Calculated properties

Task: estimate the DFT-r2SCAN result for the (010) surface of LaLuO3 in P21/m (7.5 Å film) (remark: doubtful: the cells may differ in a second way, such as a distortion that only some of them made, so their differences needn't come from the stated change).
Answer: electron affinity 1.10 eV

Task: estimate the DFT-PBEsol result for the (0001) face of quartz-type GeO2 (7.6 Å film).
Answer: mean distance to the closest neighbouring atom 1.759 Å, film thickness measured between the outermost atomic centers 5.552 Å and minimum atomic pair distance r_min 1.729 Å